DFT results

When V5Ru6Zn in Cmmm is calculated with r2SCAN meta-GGA, the elastic constant (C11) is 408 GPa, the elastic constant (C12) is 177 GPa, the elastic constant (C13) is 190 GPa, the elastic constant (C22) is 396 GPa, the elastic constant (C23) is 186 GPa and the elastic constant (C33) is 385 GPa. When Rb2Nb2P2S11 in P21/m is calculated with r2SCAN+rVV10, the elastic constant (C46) is -0.4 GPa. When C22H23ClN2O3 in P1 is calculated with r2SCAN+rVV10, the elastic constant (C24) is 4.2 GPa, the elastic constant (C25) is -2.8 GPa, the elastic constant (C26) is -1.5 GPa, the elastic constant (C34) is 0.8 GPa, the elastic constant (C35) is 4.7 GPa and the elastic constant (C36) is -0.5 GPa. When Li2ZnSn in Fm-3m is calculated with r2SCAN meta-GGA (remark: elastically unstable), the elastic constant (C11) is 39.6 GPa, the elastic constant (C12) is 42.7 GPa and the elastic constant (C44) is 51.5 GPa.